When Li at the Al position in AlN (aluminum nitride) (charge +1, spin 3/2, about C3v symmetry, nucleus: Al with 4 N at 1.87 to 1.92 Å, 1.92 Å from the atom with the most spin, mean of 3 alike) is calculated with r2SCAN on HSE06 geometries (remark: the isotropic part lacks core polarization), the isotropic ²⁷Al HFCC is -8.06 MHz and the ²⁷Al anisotropic hyperfine constant b (A∥ = a + 2b) is 0.54 MHz. We ran r2SCAN on HSE06 geometries on the complex formed by Hf at the Al position and Ca at the Al position in sapphire (aluminum oxide) (charge -1, spin 1/2, about C3 symmetry, nucleus: Al with 6 O at 1.85 to 1.98 Å, 5.12 Å from the atom with the most spin, mean of 3 alike) (remark: the isotropic part lacks core polarization) and found that its isotropic ²⁷Al HFCC is 2.50 MHz and its ²⁷Al anisotropic hyperfine constant b (A∥ = a + 2b) is 0.21 MHz.